r2SCAN+rVV10 predicts that CsSm2Ag3Te5 (Cmcm) has a u_rms(Sm) along a at 298 K of 0.106 angstrom, a √⟨u_b²⟩ of Sm at 298 K of 0.118 angstrom, a root-mean-square displacement of samarium along the c axis at 298 K of 0.105 angstrom, a u_rms(Te) along a at 298 K of 0.111 angstrom, a √⟨u_b²⟩ of Te at 298 K of 0.111 angstrom and a root-mean-square displacement of tellurium along the c axis at 298 K of 0.108 angstrom.

DFT-r2SCAN gives rhombohedral barium carbonate (BaCO3) (R3m) a root-mean-square displacement of barium along the c axis at 298 K of 0.110 angstrom, a root mean square atomic displacement (Ba, ⊥ c, 298 K) of 0.090 angstrom, a root-mean-square displacement of carbon along the c axis at 298 K of 0.110 angstrom, a root mean square atomic displacement (C, ⊥ c, 298 K) of 0.091 angstrom, a root-mean-square displacement of oxygen along the c axis at 298 K of 0.153 angstrom and a root mean square atomic displacement (O, ⊥ c, 298 K) of 0.104 angstrom.